Experiment gives unstrained AlAs (zincblende, F-43m) an electron mass of 0.35 m_e (300 K).
Task: estimate the PBEsol result for aluminum arsenide (biaxial ε_∥ = +0.8%, (111) plane).
Answer: conduction-band effective mass 0.32 m0